We ran r²SCAN on r²SCAN+rVV10 geometries on a surface Ir atom (bonded to H and 9 Ir, and to B of the adsorbate; 0.1 Å above the adsorbate-free surface's top heavy atom; one of 3 alike) beside intact adsorbed BH3 on clean Ir(111) surface (adsorbed at an areal density of 0.98/nm²) (remark: at best metastable, as a reacted form is lower) and found that its initial-state Bader charge of Ir (no core hole) is -0.05 e and its net Bader charge of the core-ionized iridium atom, core-hole charge included is -0.20 e.